Relaxed structures from a DFT study of Nb on Si's site at the perfect 60° dislocation in Si (Fd-3m)

They can include metastable forms and reference structures, such as a clean host or a free molecule. Learned potentials proposed many of the starting structures, and made any amorphous part.

The defect in the dipole's cell (NbSi575, charge +1), relaxed in r2SCAN:
576
Lattice="18.2425 -18.9558 -1.0481 21.6862 18.9558 0.6063 0 0 15.3992" pbc="T T T"
Si 23.801 -0.38 -0.2
Si 25.928 0.501 -0.242
Si 17.62 -2.761 -0.066
Si 19.827 -16.2 0.015
Si 22.113 -15.396 0.025
Si 20.055 -6.711 0.05
Si 22.267 -5.907 0.045
Si 15.471 -3.603 0.005
Si 22.105 -3.545 -0.039
Si 24.309 -2.702 -0.04
Si 15.49 -15.414 0.083
Si 15.644 -13.067 0.144
Si 22.28 -13.025 0.073
Si 24.554 -12.257 0.112
Si 17.852 -12.241 0.094
Si 17.898 -9.882 0.109
Si 24.602 -9.857 0.106
Si 20.109 -9.074 0.082
Si 13.492 -6.85 0.147
Si 26.849 -6.613 0.113
Si 15.634 -5.958 0.086
Si 29.069 -3.251 0.115
Si 11.298 -3.181 0.142
Si 13.527 -9.174 0.178
Si 26.857 -9.051 0.164
Si 29.109 -5.74 0.173
Si 11.326 -9.926 0.344
Si 10.89 -0.933 0.331
Si 31.531 -2.596 0.379
Si 9.13 -6.149 0.482
Si 38.794 -0.424 0.522
Si 6.918 -6.796 0.603
Si 9.144 -3.863 0.589
Si 32.162 -0.281 0.555
Si 34.471 0.467 0.588
Nb 29.486 -0.178 0.747
Si 4.993 -2.753 0.757
Si 34.945 2.785 0.758
Si 30.743 3.717 0.903
Si 32.997 6.712 0.887
Si 5.435 -0.415 0.972
Si 7.709 0.31 1.04
Si 1.147 0.412 0.979
Si 30.781 6.027 1.003
Si 8.4 2.622 1.134
Si 28.604 9.853 1.138
Si 28.779 2.489 1.154
Si 10.84 3.296 1.339
Si 10.842 5.753 1.293
Si 26.47 6.761 1.317
Si 13.09 9.071 1.31
Si 26.417 9.09 1.297
Si 24.312 13.051 1.348
Si 17.676 5.918 1.426
Si 24.306 5.932 1.381
Si 13.094 6.643 1.355
Si 19.888 6.712 1.422
Si 19.841 9.075 1.397
Si 15.346 9.87 1.372
Si 22.053 9.875 1.371
Si 22.103 12.233 1.395
Si 15.397 12.266 1.374
Si 17.671 13.026 1.415
Si 24.463 15.406 1.421
Si 15.618 2.729 1.488
Si 22.306 2.758 1.524
Si 17.825 3.552 1.505
Si 24.461 3.581 1.455
Si 17.834 15.394 1.471
Si 20.121 16.189 1.481
Si 13.969 -0.458 1.671
Si 20.525 -0.406 1.716
Si 16.106 0.391 1.657
Si 22.698 0.419 1.718
Si 27.187 0.022 1.757
Si 18.752 -3.563 1.875
Si 25.584 -3.366 1.914
Si 14.372 -2.81 1.924
Si 20.935 -2.75 1.861
Si 16.532 -16.229 1.981
Si 18.77 -15.391 1.952
Si 18.943 -13.027 2.006
Si 21.183 -12.219 1.998
Si 21.239 -9.844 2.006
Si 16.798 -9.095 2.038
Si 23.482 -9.039 2.02
Si 16.739 -6.742 2.011
Si 23.453 -6.643 1.98
Si 18.923 -5.922 1.965
Si 25.702 -5.791 2.014
Si 12.362 -3.914 2.046
Si 27.894 -2.442 1.993
Si 14.579 -12.26 2.077
Si 14.614 -9.924 2.1
Si 27.978 -9.905 2.106
Si 30.238 -6.596 2.131
Si 12.433 -6.198 2.123
Si 32.527 -5.861 2.241
Si 10.235 -9.184 2.303
Si 32.65 -3.47 2.309
Si 10.229 -6.88 2.365
Si 34.998 -2.752 2.358
Si 8.125 -2.956 2.548
Si 35.503 -0.422 2.469
Si 37.777 0.391 2.463
Si 31.049 0.718 2.522
Si 5.87 -5.973 2.55
Si 5.94 -3.645 2.65
Si 33.95 3.617 2.714
Si 10.843 -0.902 2.776
Si 31.742 2.945 2.815
Si 34.058 5.944 2.791
Si 2.19 -0.403 2.904
Si 4.478 0.405 2.94
Si 8.565 -0.673 2.961
Si 4.955 2.744 2.997
Si 29.72 6.791 2.963
Si 29.698 9.099 3.028
Si 7.301 3.47 3.06
Si 7.424 5.865 3.092
Si 27.766 3.48 3.158
Si 27.609 5.865 3.154
Si 9.711 6.611 3.193
Si 11.966 9.919 3.214
Si 25.326 9.905 3.211
Si 12.146 2.628 3.318
Si 14.285 5.884 3.3
Si 16.52 6.699 3.338
Si 23.196 6.724 3.303
Si 16.485 9.08 3.306
Si 23.144 9.077 3.286
Si 18.725 9.864 3.321
Si 18.779 12.232 3.337
Si 25.355 12.237 3.255
Si 21.02 13.028 3.331
Si 25.581 2.824 3.399
Si 14.392 3.5 3.377
Si 21.171 3.564 3.43
Si 21.009 5.922 3.352
Si 21.193 15.389 3.394
Si 23.439 16.213 3.374
Si 12.684 0.307 3.499
Si 18.988 2.755 3.45
Si 17.214 -0.419 3.624
Si 19.376 0.408 3.613
Si 23.898 -0.38 3.668
Si 26.052 0.52 3.725
Si 15.487 -3.599 3.85
Si 22.116 -3.54 3.8
Si 17.632 -2.761 3.791
Si 24.334 -2.711 3.826
Si 19.828 -16.197 3.867
Si 15.489 -15.421 3.918
Si 22.11 -15.39 3.874
Si 22.28 -13.02 3.921
Si 17.853 -12.243 3.94
Si 20.11 -9.074 3.928
Si 20.057 -6.709 3.892
Si 15.642 -5.953 3.941
Si 22.272 -5.905 3.891
Si 11.219 -3.004 3.855
Si 15.643 -13.069 3.98
Si 24.552 -12.252 3.956
Si 17.898 -9.883 3.955
Si 24.603 -9.854 3.952
Si 26.857 -9.048 4.007
Si 26.855 -6.613 3.962
Si 29.106 -5.727 4.024
Si 29.129 -3.262 3.987
Si 13.547 -9.18 4.057
Si 13.515 -6.87 4.051
Si 11.342 -9.902 4.201
Si 31.547 -2.631 4.231
Si 9.138 -6.109 4.317
Si 32.179 -0.322 4.281
Si 6.926 -6.774 4.441
Si 9.135 -3.808 4.41
Si 38.805 -0.429 4.38
Si 34.479 0.418 4.389
Si 5.017 -2.754 4.623
Si 34.953 2.746 4.588
Si 33.02 6.748 4.748
Si 1.136 0.416 4.824
Si 30.792 3.807 4.799
Si 5.533 -0.426 4.862
Si 30.804 6.098 4.872
Si 7.878 0.289 4.977
Si 8.433 2.628 4.994
Si 28.607 9.87 4.974
Si 10.848 5.758 5.146
Si 26.473 6.757 5.052
Si 26.422 9.09 5.086
Si 10.855 3.305 5.197
Si 24.307 5.945 5.222
Si 13.098 6.647 5.205
Si 13.092 9.075 5.16
Si 19.84 9.076 5.247
Si 15.347 9.873 5.221
Si 22.055 9.876 5.219
Si 22.104 12.236 5.246
Si 15.398 12.268 5.226
Si 24.317 13.05 5.204
Si 15.607 2.731 5.335
Si 28.712 2.937 5.254
Si 24.453 3.6 5.308
Si 17.673 5.916 5.276
Si 19.887 6.712 5.273
Si 17.673 13.022 5.266
Si 17.842 15.387 5.325
Si 24.477 15.407 5.283
Si 20.124 16.187 5.33
Si 22.305 2.763 5.362
Si 17.821 3.548 5.354
Si 13.836 -0.5 5.494
Si 20.542 -0.406 5.546
Si 16.001 0.382 5.49
Si 22.703 0.423 5.54
Si 18.764 -3.565 5.725
Si 20.947 -2.751 5.707
Si 27.261 -0.315 5.674
Si 16.522 -16.23 5.827
Si 18.763 -15.4 5.804
Si 21.173 -12.235 5.849
Si 23.421 -6.694 5.83
Si 18.935 -5.923 5.814
Si 12.291 -3.738 5.809
Si 25.545 -3.496 5.783
Si 14.376 -2.808 5.761
Si 18.934 -13.038 5.856
Si 14.604 -12.27 5.929
Si 21.223 -9.865 5.855
Si 16.808 -9.09 5.888
Si 23.461 -9.074 5.87
Si 16.751 -6.736 5.861
Si 12.389 -6.063 5.939
Si 25.655 -5.877 5.867
Si 27.794 -2.63 5.851
Si 14.636 -9.945 5.958
Si 27.978 -9.9 5.954
Si 30.238 -6.595 5.981
Si 10.243 -9.145 6.148
Si 32.529 -5.869 6.102
Si 10.223 -6.843 6.207
Si 32.662 -3.485 6.155
Si 35.004 -2.756 6.211
Si 35.502 -0.426 6.303
Si 37.776 0.387 6.315
Si 31.404 0.653 6.259
Si 5.888 -5.971 6.403
Si 8.186 -2.957 6.42
Si 29.121 0.874 6.387
Si 5.984 -3.638 6.513
Si 34.012 3.631 6.549
Si 31.827 2.939 6.641
Si 34.084 5.956 6.638
Si 2.166 -0.401 6.739
Si 4.436 0.415 6.752
Si 4.954 2.748 6.839
Si 29.709 6.852 6.817
Si 8.764 -0.73 6.917
Si 7.3 3.485 6.9
Si 7.422 5.875 6.936
Si 29.704 9.15 6.878
Si 27.51 6.15 7.025
Si 9.71 6.618 7.04
Si 25.347 9.871 7.048
Si 27.572 3.867 7.061
Si 23.149 9.084 7.135
Si 11.966 9.922 7.064
Si 25.375 12.216 7.098
Si 12.149 2.599 7.177
Si 25.552 2.797 7.234
Si 14.389 3.491 7.231
Si 14.282 5.878 7.152
Si 21.018 5.922 7.199
Si 16.517 6.696 7.188
Si 23.204 6.735 7.151
Si 16.483 9.078 7.156
Si 18.723 9.862 7.172
Si 18.776 12.23 7.19
Si 21.016 13.026 7.181
Si 21.185 15.386 7.246
Si 23.425 16.213 7.22
Si 18.991 2.756 7.297
Si 21.177 3.563 7.277
Si 17.21 -0.414 7.436
Si 12.746 0.283 7.423
Si 19.383 0.408 7.439
Si 23.815 -0.397 7.5
Si 25.953 0.45 7.484
Si 17.626 -2.755 7.631
Si 19.83 -16.203 7.718
Si 22.114 -15.401 7.727
Si 20.05 -6.717 7.746
Si 22.261 -5.919 7.742
Si 15.477 -3.594 7.702
Si 22.103 -3.554 7.655
Si 24.31 -2.731 7.669
Si 15.492 -15.429 7.776
Si 15.645 -13.078 7.84
Si 22.278 -13.031 7.772
Si 24.551 -12.265 7.81
Si 17.851 -12.247 7.792
Si 17.895 -9.887 7.807
Si 24.597 -9.868 7.805
Si 20.105 -9.081 7.78
Si 13.503 -6.83 7.845
Si 26.845 -6.639 7.814
Si 15.644 -5.947 7.785
Si 29.099 -3.299 7.835
Si 11.299 -3.177 7.842
Si 13.546 -9.148 7.876
Si 26.852 -9.065 7.862
Si 29.098 -5.75 7.881
Si 11.347 -9.878 8.043
Si 10.888 -0.93 8.03
Si 31.54 -2.628 8.064
Si 9.131 -6.144 8.182
Si 38.8 -0.428 8.243
Si 32.236 -0.324 8.192
Si 34.509 0.402 8.249
Si 6.917 -6.787 8.304
Si 9.145 -3.858 8.288
Si 34.959 2.737 8.439
Si 4.992 -2.756 8.457
Si 30.803 3.844 8.592
Si 33.032 6.773 8.582
Si 5.429 -0.417 8.674
Si 7.705 0.308 8.74
Si 1.15 0.408 8.69
Si 30.818 6.129 8.697
Si 29.049 0.906 8.836
Si 8.398 2.621 8.833
Si 28.602 9.864 8.84
Si 28.642 3.155 8.965
Si 10.839 3.296 9.038
Si 10.841 5.752 8.991
Si 26.439 6.813 8.999
Si 13.09 9.071 9.01
Si 26.403 9.127 8.989
Si 24.318 13.037 9.043
Si 24.443 3.59 9.145
Si 17.678 5.922 9.125
Si 24.294 5.942 9.077
Si 13.094 6.643 9.053
Si 19.892 6.715 9.12
Si 19.843 9.078 9.096
Si 15.347 9.866 9.075
Si 22.056 9.879 9.068
Si 22.103 12.236 9.095
Si 15.398 12.258 9.082
Si 17.672 13.021 9.121
Si 24.464 15.397 9.12
Si 15.619 2.733 9.187
Si 22.295 2.755 9.22
Si 17.827 3.556 9.202
Si 17.84 15.388 9.183
Si 20.124 16.186 9.188
Si 13.971 -0.454 9.37
Si 20.519 -0.409 9.409
Si 27.175 -0.29 9.425
Si 16.108 0.394 9.355
Si 22.69 0.413 9.405
Si 18.751 -3.565 9.573
Si 25.536 -3.494 9.627
Si 14.377 -2.804 9.623
Si 20.933 -2.755 9.556
Si 16.526 -16.237 9.68
Si 18.763 -15.4 9.653
Si 18.933 -13.038 9.707
Si 21.172 -12.236 9.698
Si 21.221 -9.867 9.705
Si 16.8 -9.095 9.737
Si 23.458 -9.076 9.719
Si 16.739 -6.742 9.711
Si 23.418 -6.696 9.679
Si 18.922 -5.925 9.663
Si 25.651 -5.878 9.713
Si 12.366 -3.906 9.745
Si 27.773 -2.602 9.684
Si 14.584 -12.259 9.771
Si 14.617 -9.922 9.797
Si 27.975 -9.914 9.806
Si 30.231 -6.613 9.831
Si 12.439 -6.189 9.823
Si 10.242 -9.163 10.006
Si 32.52 -5.874 9.952
Si 32.636 -3.488 9.997
Si 31.149 0.714 10.001
Si 10.234 -6.864 10.067
Si 34.983 -2.757 10.063
Si 8.125 -2.956 10.249
Si 35.476 -0.426 10.18
Si 37.755 0.384 10.182
Si 5.87 -5.973 10.255
Si 5.94 -3.645 10.352
Si 33.963 3.618 10.374
Si 10.843 -0.899 10.476
Si 31.76 2.937 10.46
Si 34.064 5.948 10.477
Si 2.186 -0.408 10.615
Si 4.475 0.402 10.646
Si 8.565 -0.672 10.661
Si 4.954 2.741 10.7
Si 29.725 6.822 10.671
Si 29.705 9.125 10.734
Si 7.3 3.467 10.761
Si 7.421 5.86 10.792
Si 27.55 6.06 10.907
Si 9.709 6.605 10.894
Si 11.963 9.909 10.917
Si 25.326 9.902 10.929
Si 12.147 2.63 11.018
Si 27.621 3.743 10.968
Si 14.286 5.885 11
Si 16.522 6.699 11.04
Si 23.192 6.734 11.002
Si 16.486 9.079 11.01
Si 23.142 9.084 10.987
Si 18.727 9.863 11.024
Si 18.78 12.232 11.042
Si 25.356 12.234 10.963
Si 21.022 13.028 11.035
Si 18.986 2.755 11.149
Si 25.539 2.809 11.083
Si 14.393 3.501 11.077
Si 21.168 3.565 11.129
Si 21.008 5.923 11.052
Si 21.193 15.388 11.102
Si 23.44 16.206 11.077
Si 12.685 0.309 11.2
Si 17.214 -0.419 11.323
Si 23.882 -0.387 11.348
Si 19.376 0.408 11.31
Si 26.034 0.496 11.316
Si 15.488 -3.599 11.55
Si 22.098 -3.551 11.503
Si 17.634 -2.761 11.49
Si 24.308 -2.731 11.513
Si 19.821 -16.201 11.569
Si 15.472 -15.429 11.608
Si 22.104 -15.395 11.576
Si 22.274 -13.027 11.622
Si 17.844 -12.25 11.639
Si 20.103 -9.082 11.629
Si 20.048 -6.717 11.594
Si 15.644 -5.953 11.641
Si 22.26 -5.918 11.59
Si 11.221 -3.001 11.556
Si 15.633 -13.075 11.678
Si 24.547 -12.262 11.658
Si 17.891 -9.889 11.656
Si 24.593 -9.869 11.653
Si 26.848 -9.069 11.71
Si 26.835 -6.645 11.661
Si 29.083 -5.759 11.724
Si 29.066 -3.313 11.666
Si 13.551 -9.18 11.756
Si 13.517 -6.87 11.75
Si 11.345 -9.901 11.898
Si 31.478 -2.64 11.898
Si 9.14 -6.106 12.022
Si 31.989 -0.304 11.972
Si 6.928 -6.772 12.147
Si 9.137 -3.805 12.113
Si 38.781 -0.427 12.097
Si 34.356 0.424 12.067
Si 5.019 -2.754 12.325
Si 34.929 2.738 12.266
Si 33.027 6.749 12.438
Si 1.121 0.414 12.534
Si 30.837 3.792 12.469
Si 5.537 -0.427 12.564
Si 30.816 6.089 12.561
Si 7.881 0.289 12.678
Si 8.434 2.628 12.695
Si 28.609 9.872 12.687
Si 10.848 5.757 12.847
Si 26.455 6.795 12.845
Si 26.415 9.118 12.834
Si 28.71 3.059 12.902
Si 10.856 3.304 12.898
Si 24.297 5.954 12.922
Si 13.099 6.644 12.906
Si 13.092 9.071 12.862
Si 19.841 9.074 12.949
Si 15.347 9.872 12.927
Si 22.055 9.875 12.923
Si 22.105 12.234 12.949
Si 15.396 12.268 12.932
Si 24.319 13.047 12.911
Si 15.606 2.73 13.035
Si 24.438 3.61 12.995
Si 17.673 5.913 12.978
Si 19.888 6.709 12.976
Si 17.67 13.024 12.971
Si 17.828 15.392 13.03
Si 24.48 15.404 12.986
Si 20.114 16.187 13.037
Si 22.295 2.764 13.066
Si 17.821 3.546 13.056
Si 13.837 -0.502 13.194
Si 20.538 -0.406 13.246
Si 16.002 0.38 13.191
Si 22.698 0.425 13.228
Si 27.159 -0.317 13.302
Si 18.759 -3.567 13.429
Si 20.941 -2.751 13.41
Si 16.5 -16.228 13.526
Si 18.749 -15.402 13.503
Si 21.168 -12.237 13.55
Si 23.413 -6.698 13.531
Si 18.932 -5.925 13.517
Si 12.29 -3.743 13.51
Si 25.516 -3.504 13.474
Si 14.375 -2.811 13.462
Si 27.752 -2.62 13.521
Si 18.927 -13.04 13.557
Si 14.597 -12.275 13.629
Si 21.219 -9.868 13.556
Si 16.804 -9.094 13.59
Si 23.457 -9.078 13.57
Si 16.748 -6.739 13.563
Si 12.387 -6.07 13.64
Si 25.646 -5.883 13.564
Si 14.632 -9.95 13.659
Si 27.976 -9.902 13.657
Si 30.235 -6.6 13.673
Si 10.242 -9.159 13.849
Si 32.517 -5.853 13.801
Si 32.624 -3.454 13.83
Si 10.223 -6.854 13.909
Si 34.972 -2.743 13.911
Si 35.397 -0.4 13.998
Si 37.715 0.395 14.021
Si 31.303 0.686 14.011
Si 28.953 0.975 13.95
Si 5.888 -5.969 14.108
Si 8.188 -2.956 14.122
Si 5.985 -3.638 14.215
Si 34.013 3.625 14.233
Si 34.075 5.948 14.334
Si 2.171 -0.4 14.436
Si 31.827 2.947 14.352
Si 4.44 0.416 14.451
Si 4.954 2.749 14.539
Si 29.72 6.821 14.521
Si 8.767 -0.73 14.618
Si 7.301 3.485 14.602
Si 7.421 5.874 14.638
Si 29.707 9.124 14.58
Si 9.709 6.616 14.744
Si 27.547 6.058 14.768
Si 23.149 9.08 14.84
Si 11.965 9.917 14.767
Si 25.341 9.883 14.782
Si 25.373 12.225 14.815
Si 12.149 2.597 14.878
Si 25.56 2.836 14.911
Si 14.389 3.489 14.931
Si 27.669 3.744 14.878
Si 14.282 5.876 14.853
Si 21.016 5.919 14.904
Si 16.516 6.693 14.89
Si 23.203 6.728 14.86
Si 16.483 9.074 14.857
Si 18.722 9.86 14.873
Si 18.776 12.228 14.889
Si 21.016 13.024 14.882
Si 21.186 15.384 14.944
Si 23.424 16.215 14.918
Si 18.989 2.752 15
Si 21.174 3.56 14.984
Si 17.21 -0.418 15.139
Si 12.747 0.281 15.123
Si 19.384 0.405 15.142
